DFT results

r2SCAN run on carborundum [F-43m], Cr_Si substitutional defect in the Si core of a pure-edge Lomer dislocation, Burgers vector 1/2⟨110⟩, line along ⟨110⟩, glide plane (001), core structure: 5/7 ring, one defect per 12.3 Å of line (remark: this method missed its lab check in Si; the crystal between the cell's cores is strongly sheared) finished: defect–dislocation interaction energy at defect charge q = 0, with attraction counted as positive = 0.72 eV
r2SCAN run on aluminium arsenide [F-43m], H_i at the 90° Al-core Shockley partial, Burgers vector 1/6⟨112⟩, line along ⟨110⟩, glide plane (111), core structure: glide set, with the double-period reconstruction, one defect per 16.1 Å of line (remark: this method missed its lab check in Si; includes the potential of a charged line, which depends on the cell) finished: dislocation binding energy for a Fermi level 0.78 eV above the valence band maximum, positive if attractive = 2.31 eV, dislocation binding energy for a Fermi level 1.29 eV above the valence band maximum, positive if attractive = 1.35 eV
r2SCAN run on Si [Fd-3m], Rh on Si's site at the perfect screw dislocation, Burgers vector 1/2⟨110⟩, line along ⟨110⟩, core structure: glide set, reconstructed with a double period, one defect per 15.4 Å of line (remark: this method missed its lab check) finished: defect–dislocation interaction energy at EF = Eg/2 above the VBM, attraction counted as positive, charge -1 at the core and +1 in bulk = 1.02 eV, defect–dislocation interaction energy at defect charge q = 0, with attraction counted as positive = 0.81 eV, defect–dislocation interaction energy at defect charge q = -1, with attraction counted as positive = 1.40 eV
HSE06 on r2SCAN geometries run on C [Fd-3m], Al on C's site at the 30° Shockley partial, Burgers vector 1/6⟨112⟩, line along ⟨110⟩, glide plane (111), core structure: glide set, with its core atoms paired along the line, one defect per 10.1 Å of line (remark: the same calculation in r2SCAN missed its lab check in Si) finished: defect–dislocation interaction energy at defect charge q = -1, with attraction counted as positive = 2.38 eV, defect–dislocation interaction energy at defect charge q = +1, with attraction counted as positive = 3.18 eV, defect–dislocation interaction energy at defect charge q = 0, with attraction counted as positive = 2.75 eV